KCuNpS<sub>3</sub> [Cmcm] by r2SCAN → effective mass of holes in the a direction 2.1 m_0, hole effective mass along the c axis 2.2 m_0, hole effective mass along [010] 12 m_0
TiVO<sub>4</sub> [P2<sub>1</sub>/c] by r2SCAN+U → hole band mass in a direction inclined at 3° to [001] 4.2 m_0, hole effective mass along [010] 5.7 m_0, hole mass 3° off the bc-plane normal 40 m_0
C<sub>12</sub>H<sub>16</sub>O<sub>4</sub> [P-1] by r2SCAN+rVV10 → hole mass m<sub>h</sub> at 18 degrees from [1−1−1] 8.1 m_0, hole mass m<sub>h</sub> at 21 degrees from [1−11] 8.9 m_0
C<sub>16</sub>H<sub>10</sub>Br<sub>2</sub>F<sub>4</sub>N<sub>6</sub>O<sub>2</sub> [P-1] by r2SCAN+rVV10 → hole effective mass along [010] 1.6 m_0, hole mass 25° off the bc-plane normal 22 m_0
ZnMnGa<sub>4</sub>Se<sub>8</sub> [C2] by r2SCAN+rVV10 → hole effective mass along [010] 1.6 m_0, hole mass 16° off the bc-plane normal 2.3 m_0, hole band mass in a direction inclined at 16° to [001] 3.1 m_0
BaCN2 [Pnma] by r2SCAN → hole effective mass along the c axis 0.94 m_0, hole effective mass along [010] 1.8 m_0, effective mass of holes in the a direction 4.0 m_0
GdNpPO [Pmc2<sub>1</sub>] by r2SCAN → hole effective mass along [010] 0.88 m_0, hole effective mass along the c axis 1.1 m_0, effective mass of holes in the a direction 2.6 m_0
Cs<sub>3</sub>SrSn<sub>2</sub>Cl<sub>9</sub> [P-3m1] by r2SCAN+rVV10 → basal-plane hole effective mass 0.50 m_0, hole effective mass along the c axis 0.56 m_0
Ta<sub>2</sub>Co<sub>2</sub>InSb [I-42d] by r2SCAN → basal-plane hole effective mass 0.51 m_0, hole effective mass along the c axis 2.3 m_0
C6H14CuN4O12 [P-1] by r2SCAN+rVV10 → hole mass m<sub>h</sub> at 9 degrees from [01−1] 14 m_0
Ca2Sb2O7 [Imma] by r2SCAN → hole effective mass along the c axis 1.6 m_0, hole effective mass along [010] 1.9 m_0, effective mass of holes in the a direction 9.5 m_0
In(NH3)F3 [Aem2] by r2SCAN+rVV10 → effective mass of holes in the a direction 4.3 m_0, hole effective mass along [010] 4.9 m_0, hole effective mass along the c axis 20 m_0